First-principles data

Formula & Space group & System & Theory & Remark & Defect formation energy [eV] \\
\hline
Ta$_4$NbVN$_6$ & #174 & neutral missing Ta atom ($\mathrm{Va_{Ta}}$) (site 1 of 3), pure-element reservoirs, 36-atom supercell & DFT-HSE06 & doubtful: it includes the strain energy of another functional's geometry & 5.55 \\
BaZn$_2$GaP & #107 & neutral missing P atom ($\mathrm{V_{P}}$), pure-element reservoirs, 25-atom supercell & OFR2 & doubtful: it includes the strain energy of another functional's geometry & 2.12 \\
SrHfIr2Al & I-4m2 & neutral Hf vacancy, 25-atom cell, from the pure elements & DFT-HSE06 & doubtful: it includes the strain energy of another functional's geometry & 3.39 \\
Co$_2$PtNi & #123 & neutral antisite Co on the Ni sublattice ($\mathrm{Co_{Ni}}$), pure-element reservoirs, 32-atom supercell & DFT-r2SCAN & - & 0.18 \\